Simulation summary

hexagonal V2NAs (space group P63/mmc), Sn substitutional on vanadium (Sn(V)), 1 in every 16 substituted by DFT (PBEsol) → N(E) within ~0.4 eV of EF 0.753 states/eV per atom
triclinic Ta3WTi2C6 (space group P-1) by DFT-LDA → N(E) within ~0.4 eV of EF 0.343 states/eV per atom
monoclinic Cd4SSe3 (space group C2/m), neutral vacant S site (VS), supercell of 32 atoms by DFT (PBEsol) (remark: doubtful: it relaxed to a cell whose proportions differ from the given one's by over 8%) → N(E) within ~0.4 eV of EF 0.109 states/eV per atom
monoclinic Co9AgCu2 (space group C2/m), Au substitutional on Cu (AuCu), 1 in every 8 substituted by DFT (PBEsol) → N(E) within ~0.4 eV of EF 1.187 states/eV per atom, spin polarization near EF -74.21 %, cell spin magnetic moment 60.83 μB, largest atomic spin magnetic moment 1.774 μB